- Hg1 O1 Se1 Y1 (#5): LDA energy of formation -2.13 eV per atom
- Ca1 K2 S1 Te2 Zn1 (#8): r²SCAN energy of formation -1.31 eV per atom